Calculations on amorphous zirconium aluminum hafnium yttrium oxynitride (Zr0.47Al0.31Hf0.11Y0.11O1.486N0.203) with r2SCAN+rVV10 (remark: a learned potential made the glass) yield a ⟨Z*⟩ of Al of 2.93 e, a ⟨Z*⟩ of Hf of 4.74 e, a ⟨Z*⟩ of N of -2.94 e, a ⟨Z*⟩ of O of -2.40 e, a ⟨Z*⟩ of Y of 3.91 e and a ⟨Z*⟩ of Zr of 4.89 e.
Calculations on amorphous Si52B25Zr23 oxide with r2SCAN+rVV10 (remark: a learned potential made the glass) yield a ⟨Z*⟩ of B of 2.37 e, a ⟨Z*⟩ of O of -1.82 e, a ⟨Z*⟩ of Si of 3.43 e and a ⟨Z*⟩ of Zr of 4.52 e.
Calculations on amorphous Hf61Ta31Ba8 oxide with r2SCAN+rVV10 (remark: a learned potential made the glass) yield a ⟨Z*⟩ of Ba of 2.93 e, a ⟨Z*⟩ of Hf of 5.00 e, a ⟨Z*⟩ of O of -2.43 e and a ⟨Z*⟩ of Ta of 5.66 e.
With r2SCAN+rVV10, we obtain for amorphous Ta72Zr28 oxide (remark: a learned potential made the glass) a ⟨Z*⟩ of O of -2.54 e, a ⟨Z*⟩ of Ta of 6.22 e and a ⟨Z*⟩ of Zr of 5.40 e.
Calculations on a-B0.44Si0.39Ge0.17O1.78 with r2SCAN+rVV10 (remark: a learned potential made the glass; the cells have voids) yield a ⟨Z*⟩ of B of 2.23 e, a ⟨Z*⟩ of Ge of 3.17 e, a ⟨Z*⟩ of O of -1.55 e and a ⟨Z*⟩ of Si of 3.23 e.
Calculations on amorphous hafnium zirconium aluminum silicon oxynitride (Hf0.68Zr0.17Al0.1Si0.05O0.78N0.78) with r2SCAN+rVV10 (remark: a learned potential made the glass) yield a ⟨Z*⟩ of Al of 2.99 e, a ⟨Z*⟩ of Hf of 4.80 e, a ⟨Z*⟩ of N of -3.24 e, a ⟨Z*⟩ of O of -2.63 e, a ⟨Z*⟩ of Si of 3.53 e and a ⟨Z*⟩ of Zr of 5.01 e.
With r2SCAN+rVV10, we obtain for amorphous silicon calcium oxynitride (Si0.68Ca0.32O0.517N0.775) (remark: a learned potential made the glass) a ⟨Z*⟩ of Ca of 2.41 e, a ⟨Z*⟩ of N of -2.35 e, a ⟨Z*⟩ of O of -2.01 e and a ⟨Z*⟩ of Si of 3.08 e.
With r2SCAN+rVV10, we obtain for amorphous Si39Y36Al25 oxynitride with 20% N (remark: a learned potential made the glass) a ⟨Z*⟩ of Al of 2.74 e, a ⟨Z*⟩ of N of -2.34 e, a ⟨Z*⟩ of O of -2.04 e, a ⟨Z*⟩ of Si of 3.14 e and a ⟨Z*⟩ of Y of 3.68 e.
Calculations on amorphous In72Ga18Zn10 oxide with r2SCAN+rVV10 (remark: a learned potential made the glass) yield a ⟨Z*⟩ of Ga of 2.93 e, a ⟨Z*⟩ of In of 3.24 e, a ⟨Z*⟩ of O of -2.12 e and a ⟨Z*⟩ of Zn of 2.17 e.
With r2SCAN+rVV10, we obtain for amorphous Al74Sr26 oxide (remark: a learned potential made the glass) a ⟨Z*⟩ of Al of 2.57 e, a ⟨Z*⟩ of O of -1.85 e and a ⟨Z*⟩ of Sr of 2.43 e.
Calculations on amorphous indium tin oxide (Sn/(In+Sn) = 0.35) with r2SCAN+rVV10 (remark: a learned potential made the glass) yield a ⟨Z*⟩ of In of 3.29 e, a ⟨Z*⟩ of O of -2.12 e and a ⟨Z*⟩ of Sn of 4.04 e.
Calculations on amorphous silicon zirconium oxynitride (Si0.88Zr0.12O0.317N1.122) with r2SCAN+rVV10 (remark: a learned potential made the glass) yield a ⟨Z*⟩ of N of -2.51 e, a ⟨Z*⟩ of O of -2.13 e, a ⟨Z*⟩ of Si of 3.35 e and a ⟨Z*⟩ of Zr of 4.64 e.
Calculations on a-Zn0.42Ge0.3Si0.2In0.08O1.54 with r2SCAN+rVV10 (remark: a learned potential made the glass) yield a ⟨Z*⟩ of Ge of 3.37 e, a ⟨Z*⟩ of In of 3.22 e, a ⟨Z*⟩ of O of -1.82 e, a ⟨Z*⟩ of Si of 3.25 e and a ⟨Z*⟩ of Zn of 2.11 e.
Calculations on a-Te0.56Si0.21Ge0.15Se0.08 with r2SCAN+rVV10 (remark: a learned potential made the glass) yield a ⟨Z*⟩ of Ge of 1.86 e, a ⟨Z*⟩ of Se of -1.62 e, a ⟨Z*⟩ of Si of 1.95 e and a ⟨Z*⟩ of Te of -1.01 e.
With r2SCAN+rVV10, we obtain for amorphous Hf79Zr15Ba6 oxide (remark: a learned potential made the glass) a ⟨Z*⟩ of Ba of 2.92 e, a ⟨Z*⟩ of Hf of 4.95 e, a ⟨Z*⟩ of O of -2.50 e and a ⟨Z*⟩ of Zr of 5.05 e.
With r2SCAN+rVV10, we obtain for amorphous silicon barium aluminum oxynitride (Si0.35Ba0.33Al0.32O1.025N0.324) (remark: a learned potential made the glass) a ⟨Z*⟩ of Al of 2.52 e, a ⟨Z*⟩ of Ba of 2.65 e, a ⟨Z*⟩ of N of -2.24 e, a ⟨Z*⟩ of O of -1.95 e and a ⟨Z*⟩ of Si of 2.97 e.
Calculations on In$_{2}$O$_{3}$-Ga$_{2}$O$_{3}$-SiO$_{2}$ glass (18.2 mol% SiO$_{2}$ and 17.3 mol% Ga$_{2}$O$_{3}$, balance In$_{2}$O$_{3}$) with r2SCAN+rVV10 (remark: a learned potential made the glass) yield a ⟨Z*⟩ of Ga of 2.95 e, a ⟨Z*⟩ of In of 3.26 e, a ⟨Z*⟩ of O of -2.07 e and a ⟨Z*⟩ of Si of 3.29 e.
Calculations on a-Si0.5Al0.25Ti0.25O1.88 with r2SCAN+rVV10 (remark: a learned potential made the glass) yield a ⟨Z*⟩ of Al of 2.83 e, a ⟨Z*⟩ of O of -1.84 e, a ⟨Z*⟩ of Si of 3.44 e and a ⟨Z*⟩ of Ti of 3.97 e.
Calculations on a-Sn0.69Ga0.31O1.84 with r2SCAN+rVV10 (remark: a learned potential made the glass) yield a ⟨Z*⟩ of Ga of 3.09 e, a ⟨Z*⟩ of O of -2.05 e and a ⟨Z*⟩ of Sn of 4.10 e.
Calculations on a-Nb0.78Si0.15Ti0.07Ox with r2SCAN+rVV10 (remark: a learned potential made the glass; the cells have voids) yield a ⟨Z*⟩ of Nb of 6.09 e, a ⟨Z*⟩ of O of -2.40 e, a ⟨Z*⟩ of Si of 4.23 e and a ⟨Z*⟩ of Ti of 5.05 e.
With r2SCAN+rVV10, we obtain for a-Zr0.72Si0.28Ox (remark: a learned potential made the glass) a ⟨Z*⟩ of O of -2.31 e, a ⟨Z*⟩ of Si of 3.56 e and a ⟨Z*⟩ of Zr of 5.01 e.
Calculations on amorphous Zn80Sn12Hf8 oxide with r2SCAN+rVV10 (remark: a learned potential made the glass) yield a ⟨Z*⟩ of Hf of 4.80 e, a ⟨Z*⟩ of O of -2.13 e, a ⟨Z*⟩ of Sn of 3.92 e and a ⟨Z*⟩ of Zn of 2.12 e.
With r2SCAN+rVV10, we obtain for a-Hf0.55Y0.36Al0.09O1.78 (remark: a learned potential made the glass) a ⟨Z*⟩ of Al of 2.83 e, a ⟨Z*⟩ of Hf of 4.83 e, a ⟨Z*⟩ of O of -2.42 e and a ⟨Z*⟩ of Y of 3.86 e.
Calculations on amorphous silicon boron oxynitride (Si0.8B0.2O1.244N0.437) with r2SCAN+rVV10 (remark: a learned potential made the glass; the cells have voids) yield a ⟨Z*⟩ of B of 2.06 e, a ⟨Z*⟩ of N of -1.97 e, a ⟨Z*⟩ of O of -1.68 e and a ⟨Z*⟩ of Si of 3.17 e.